Simulation summary

We ran r2SCAN meta-GGA on As2GaPd7 [I4/mmm] and found that its free-carrier plasma energy without interband screening is 4.37 eV, its lowest principal unscreened plasma frequency is 4.19 eV, its −ε_1/ε_2 at 633 nm is 0.38, its fraction of incident sunlight absorbed by an opaque specimen is 38 %, its daylight transmittance of a 10 nm film is 24 % and its width of the hyperbolic frequency range is 0.00 eV. When BaRh2IrGa4 [R-3m] is calculated with r2SCAN meta-GGA, the free-carrier plasma energy without interband screening is 3.96 eV, the lowest principal unscreened plasma frequency is 1.49 eV, the energy of the lowest plasmon mode is 12.70 eV, the fraction of incident sunlight absorbed by an opaque specimen is 47 %, the daylight transmittance of a 10 nm film is 31 % and the width of the hyperbolic frequency range is 0.00 eV. We ran r2SCAN meta-GGA on CuPtY2 [Pmn2_1] and found that its free-carrier plasma energy without interband screening is 3.43 eV, its lowest principal unscreened plasma frequency is 3.05 eV, its energy of the lowest plasmon mode is 12.60 eV, its −ε_1/ε_2 at 633 nm is 0.46, its fraction of incident sunlight absorbed by an opaque specimen is 41 % and its daylight transmittance of a 10 nm film is 39 %. We ran r2SCAN meta-GGA on NbTa5 [Cmmm] and found that its free-carrier plasma energy without interband screening is 7.80 eV, its lowest principal unscreened plasma frequency is 7.45 eV, its energy of the lowest plasmon mode is 21.68 eV, its −ε_1/ε_2 at 633 nm is 0.56, its fraction of incident sunlight absorbed by an opaque specimen is 32 % and its daylight transmittance of a 10 nm film is 42 %. We ran r2SCAN meta-GGA on MnAgAuAl [F-43m] and found that its free-carrier plasma energy without interband screening is 7.04 eV, its energy of the lowest plasmon mode is 12.20 eV, its −ε_1/ε_2 at 633 nm is 1.1, its fraction of incident sunlight absorbed by an opaque specimen is 34 %, its daylight transmittance of a 10 nm film is 48 % and its mean imaginary dielectric constant ε₂ due to interband transitions at wavelengths of 800 to 2500 nm is 16. When Sc4PtAgAu2 [R-3m] is calculated with r2SCAN meta-GGA, the free-carrier plasma energy without interband screening is 4.95 eV, the lowest principal unscreened plasma frequency is 4.43 eV, the energy of the lowest plasmon mode is 11.80 eV, the −ε_1/ε_2 at 633 nm is 0.59, the fraction of incident sunlight absorbed by an opaque specimen is 40 % and the daylight transmittance of a 10 nm film is 54 %. We ran r2SCAN meta-GGA on Fe3IrTa2 [P6_3/mmc] and found that its free-carrier plasma energy without interband screening is 2.30 eV, its energy of the lowest plasmon mode is 20.93 eV, its −ε_1/ε_2 at 633 nm is 0.02, its fraction of incident sunlight absorbed by an opaque specimen is 37 %, its daylight transmittance of a 10 nm film is 17 % and its width of the hyperbolic frequency range is 0.00 eV. When LaRuScSi2 [I-4m2] is calculated with r2SCAN meta-GGA, the free-carrier plasma energy without interband screening is 3.26 eV, the lowest principal unscreened plasma frequency is 2.44 eV, the energy of the lowest plasmon mode is 15.25 eV, the fraction of incident sunlight absorbed by an opaque specimen is 48 %, the daylight transmittance of a 10 nm film is 23 % and the width of the hyperbolic frequency range is 0.00 eV. When F5HgZn [C2/c] is calculated with r2SCAN meta-GGA, the free-carrier plasma energy without interband screening is 2.08 eV, the lowest principal unscreened plasma frequency is 1.03 eV, the energy of the lowest plasmon mode is 2.86 eV, the width Δ(ħω) of the transparency band above the plasmon is 2.64 eV, the fraction of incident sunlight absorbed by an opaque specimen is 69 % and the daylight transmittance of a 10 nm film is 85 %. We ran r2SCAN meta-GGA on HPd3Tl [Pm-3m] and found that its free-carrier plasma energy without interband screening is 2.72 eV, its threshold photon energy ħω_ib for interband absorption is 0.71 eV, its −ε_1/ε_2 at 633 nm is 0.47, its fraction of incident sunlight absorbed by an opaque specimen is 38 %, its daylight transmittance of a 10 nm film is 16 % and its mean imaginary dielectric constant ε₂ due to interband transitions at wavelengths of 800 to 2500 nm is 17. We ran r2SCAN meta-GGA on nickel sulphide [P4_2/mnm] and found that its free-carrier plasma energy without interband screening is 4.14 eV, its lowest principal unscreened plasma frequency is 3.38 eV, its energy of the lowest plasmon mode is 3.71 eV, its width Δ(ħω) of the transparency band above the plasmon is 0.00 eV, its −ε_1/ε_2 at 633 nm is 0.95 and its fraction of incident sunlight absorbed by an opaque specimen is 34 %. When AgIn5La6 [Cmmm] is calculated with r2SCAN meta-GGA, the free-carrier plasma energy without interband screening is 2.22 eV, the energy of the lowest plasmon mode is 11.34 eV, the −ε_1/ε_2 at 633 nm is 0.08, the fraction of incident sunlight absorbed by an opaque specimen is 41 %, the daylight transmittance of a 10 nm film is 23 % and the width of the hyperbolic frequency range is 0.00 eV. We ran r²SCAN+U on Cu2F6Rb3 [I4/mmm] and found that its free-carrier plasma energy without interband screening is 1.37 eV, its lowest principal unscreened plasma frequency is 0.00 eV, its energy of the lowest plasmon mode is 1.05 eV, its threshold photon energy ħω_ib for interband absorption is 9.65 eV, its width Δ(ħω) of the transparency band above the plasmon is 8.60 eV and its fraction of incident sunlight absorbed by an opaque specimen is 89 %. We ran r2SCAN meta-GGA on CaIn4LaRh2 [Amm2] and found that its free-carrier plasma energy without interband screening is 3.81 eV, its lowest principal unscreened plasma frequency is 3.43 eV, its energy of the lowest plasmon mode is 12.15 eV, its fraction of incident sunlight absorbed by an opaque specimen is 44 %, its daylight transmittance of a 10 nm film is 29 % and its width of the hyperbolic frequency range is 0.00 eV. We ran r2SCAN meta-GGA on ZrGe [Cmcm] and found that its free-carrier plasma energy without interband screening is 3.41 eV, its lowest principal unscreened plasma frequency is 3.27 eV, its energy of the lowest plasmon mode is 17.83 eV, its fraction of incident sunlight absorbed by an opaque specimen is 46 %, its daylight transmittance of a 10 nm film is 25 % and its width of the hyperbolic frequency range is 0.00 eV. When H5La2 [I4_1/amd] is calculated with r2SCAN meta-GGA, the free-carrier plasma energy without interband screening is 2.29 eV, the lowest principal unscreened plasma frequency is 1.84 eV, the energy of the lowest plasmon mode is 9.76 eV, the fraction of incident sunlight absorbed by an opaque specimen is 73 %, the daylight transmittance of a 10 nm film is 76 % and the width of the hyperbolic frequency range is 0.02 eV.